Calculated properties

With GGA-PBEsol, we obtain for a Zn_Cu center in TbCu4In (F-43m) (1 out of 16) a lattice constant a of 7.157 Å, a mean distance from the doped site to its 6 nearest neighbours of 2.532 Å and a change in volume per atom of 0.995 %.
Calculations on a Bi_Sb center in Sr3BSbO3 (P63/mmc) (1 out of 6) with MS-B86bl (remark: doubtful: it includes the strain energy of another functional's geometry) yield a substitution energy of 0.40 eV.
Calculations on a neutral V_Al center in TiTa5Al2C4 (P-3m1) (supercell of 48 atoms) with r²SCAN yield a density of states within about 0.4 eV of the Fermi level of 0.312 states/eV per atom.
Calculations on a (0001)-oriented UPt3 surface (P63/mmc) (film thickness 7.4 Å) with PBEsol+SOC yield a net moment of 0.29 μB/atom.
Calculations on a neutral V_Ni center (next to 6 Al and 4 Ni) in CaNi5Al7 (Imm2) (26-atom supercell, referenced to the pure elements) with LDA (remark: doubtful: it includes the strain energy of another functional's geometry) yield a defect formation energy of 2.08 eV.
Calculations on Y2IrNiAl (Imm2) with HSE yield a density of states within about 0.4 eV of the Fermi level of 0.550 states/eV per atom.
With LDA, we obtain for a neutral Zn vacancy (next to 1 S, 1 Se and 2 Te) in Zn8SSeTe6 (Pmm2) (32-atom cell, from the pure elements) (remark: doubtful: it includes the strain energy of another functional's geometry) a defect formation energy of 2.28 eV.
With rev-vdW-DF2, we obtain for a Ta_Ti center (site 2 of 3) in MgTi5Ni6 (C2/m) (1 out of 10) a density of states within about 0.4 eV of the Fermi level of 1.032 states/eV per atom.
With GGA-PBEsol, we obtain for a (010)-oriented Mg5SSe4 surface (Immm) (film thickness 8.1 Å) a theoretical smallest direct gap of 2.178 eV.
Calculations on a (11-20)-oriented ScIn2AlN4 surface (R3m) (film thickness 6.3 Å) with WC (remark: doubtful: it includes the strain energy of another functional's geometry) yield a surface energy of 2.03 J/m2.
With HISS+SOC, we obtain for Ta4ZnGaC2 (P-6m2) a theoretical band gap of 0.00 eV.
Calculations on a sheet of InAlTe3 (R3m) (1 layer) with optB86b-vdW yield a density of states within about 0.2 eV of the Fermi level of 0.338 states/eV per atom.
With PBEsol+DMFT, we obtain for a two-dimensional structure of V2Se (P4/nmm) (2-layer stack) a largest lasting moment of a d shell in the paramagnet of 0.293 μB, a largest instantaneous moment of a d shell of 1.907 μB and a mass enhancement of the quasiparticles of 1.307.
With GGA-PBEsol, we obtain for BaSnZnSb2 (Cmc21) a density of states within about 0.4 eV of the Fermi level of 0.193 states/eV per atom.
With r2SCAN+rVV10, we obtain for a (010)-oriented V2CuGa surface (P21/m) (film thickness 7.8 Å) a density of states within about 0.2 eV of the Fermi level of 0.684 states/eV per atom.
With HSE, we obtain for HfTiNi2Ge2 (Cm) a theoretical band gap of 0.78 eV.
Calculations on a neutral In vacancy (12-fold site) in Y3PdIn5 (P31m) (27-atom cell) with r²SCAN yield a mean outward shift of the defect site's first shell of neighbours of -0.034 Å and a largest shift of a host atom of 0.192 Å.
With HSE, we obtain for a (100)-oriented Fe2PdAl2B2 surface (Cmmm) (film thickness 4.3 Å) a density of states within about 0.2 eV of the Fermi level of 0.280 states/eV per atom, a spin polarisation near the Fermi level of 7.57 % and a largest spin moment on one atom of 2.678 μB.
With PET-OMAD-S (machine-learned potential), we obtain for In2Ag2Au2BiSb (Amm2) a bulk modulus of 77 GPa.
With vdW-DF-cx, we obtain for a neutral La interstitial in La6IrP2Se3 (P-1) (36-atom cell, from the pure elements) (remark: doubtful: it includes the strain energy of another functional's geometry) a defect formation energy of 2.98 eV.
With SG4, we obtain for a neutral C interstitial in Pd5Au (C2/m) (36-atom cell, Au-rich) (remark: doubtful: it includes the strain energy of another functional's geometry) a defect formation energy of 0.49 eV.
Calculations on a (0001)-oriented hafnium digermanide surface (P6222) (film thickness 11.6 Å) with r2SCAN+SOC (remark: doubtful) yield a density of states within about 0.2 eV of the Fermi level of 0.467 states/eV per atom.
In the lab, undoped Gd2O3 (Ia-3) shows a band gap of 5.5 eV. With HSE, we obtain for a Bi_Gd center in A-type gadolinium oxide (1 out of 12) a theoretical widest gap near the Fermi level of 4.633 eV, a theoretical gap between filled and empty levels of 4.633 eV, a net spin moment of the cell of 77 μB and a largest spin moment on one atom of 6.923 μB.
With SOGGA, we obtain for a P_S center in CsCuS (Cmcm) (1 out of 12) a theoretical widest gap near the Fermi level of 1.323 eV and a theoretical gap between filled and empty levels of 0.172 eV.